DFT results

a Si dangling bond (backed by two Si and one Ge) with added SH near the interface of SiO2 on Si0.5Ge0.5(001) strained to Si (0.8 Å from interface 2 on the Si0.5Ge0.5 side) was studied in HISS (remark: one site in one model; shallow levels aren't counted; a lower structure may be missing; its depth differs with its charge), where its stable charge from the valence band maximum to the conduction band minimum of Si0.5Ge0.5 equals 0.00 e.